Computed values

With HSE06@PBE, we obtain for Mg$_3$F$_2$Br$_4$ (I4/mmm, #139) a theoretical smallest direct gap of 4.533 eV.